[DD-RSH-CAM] sinoite (Si2ON2), Li_{Si} center: dNN(Li–O) at q = -2 = 1.73 Å, Li off-site displacement, q = -2 = 0.19 Å, dNN(Li–O) at q = -3 = 1.76 Å, Li off-site displacement, q = -3 = 0.11 Å
[HSE06] ferroelectric orthorhombic HfO2, Li_{i} center: dNN(Li–O) at q = +1 = 1.76 Å
[r2SCAN] t-ZrO2, Li_{i} center: dNN(Li–O) at q = 0 = 1.96 Å